crystal  space group  system  functional  remark  result
surface of dried amorphous SiO₂, with exposed Si atoms under strain and 1.4 free OH per square nanometre  -  O atom (bonded to C and Si, and to Si of the surface) of intact adsorbed SiMe3(OMe), adsorbed at an areal density of 0.69/nm²  r2SCAN on r2SCAN+rVV10 geometries  one small patch, and a learned potential made the glass; the surface is metastable, as it has a lower form  Bader atomic charge q(O) in the electronic ground state -1.44 e; Bader charge on O in the core-hole state, including the charge of the hole -0.85 e; number of electrons gained by the adsorbate on core-hole formation from Bader analysis, which overestimates the charge transfer 0.13
InGaZnO4  P2/m  Si on Ga's site next to a vacancy of Zn, Ga and Zn ordered in rows, charge -1  r²SCAN  -  Bader effective charge of an individual O atom at a distance of 1.1 Å from the defect center -1.49 e; mean QTAIM charge q(O) of 2 atoms 2.4 Å from the centre of the defect -1.49 e; Bader effective charge of an individual O atom at a distance of 2.5 Å from the defect center -1.22 e; Bader effective charge of an individual O atom at a distance of 2.8 Å from the defect center -1.27 e; Bader effective charge of an individual Ga atom at a distance of 2.8 Å from the defect center 1.95 e; mean QTAIM charge q(Zn) of 2 atoms 2.8 Å from the centre of the defect 1.33 e
hydroxylated α-Al2O3(0001), with 15.3 bridging OH per nm²  -  surface O atom (bonded to H and 2 Al, and to B of the adsorbate; donating 2 H bonds to O; 0.2 Å above the adsorbate-free surface's top heavy atom) beside intact adsorbed BF3, coverage 0.73 per nm²  r2SCAN on r2SCAN+rVV10 geometries  -  Bader atomic charge q(O) in the electronic ground state -1.55 e; Bader charge on O in the core-hole state, including the charge of the hole -0.95 e
hydroxylated m-HfO₂(-111) slab with 2.3 singly coordinated and 2.3 bridge-bonded OH groups per nm² of surface  -  surface O atom (bonded to O and 3 Hf; 1.3 Å below the adsorbate-free surface's top heavy atom) beside reacted XeF2 (split into Xe (on Hf) and 2 × F (on Hf)), adsorbed at an areal density of 0.76/nm²  r2SCAN on r2SCAN+rVV10 geometries  other products may be lower; less sure, as electrons probably drifted into a level that the hole pulls down  Bader charge on O in the core-hole state, including the charge of the hole -0.42 e